Calculated properties

DFT (PBE) gives ordered Ge0.5Si2Sn0.5C2 (space group R3m, No. 160) ((0001)-plane biaxial strain: -0.8%) a density of electronic states g(E) within roughly 0.2 eV on either side of the Fermi level of 0.131 states/eV per atom and an average in-plane normal stress (+ tensile, − compressive) of -2.589 GPa.

DFT (PBE) predicts that TaMoCo6 (space group P4/mmm) (+1.5% biaxial strain in the (001) plane) has a density of electronic states g(E) within roughly 0.2 eV on either side of the Fermi level of 0.870 states/eV per atom, a spin polarization P close to the Fermi level of -3.10 %, a maximum site-projected spin moment of 0.401 Bohr magnetons, a strain energy of 5.648 meV/atom and an average in-plane normal stress (+ tensile, − compressive) of 5.146 GPa.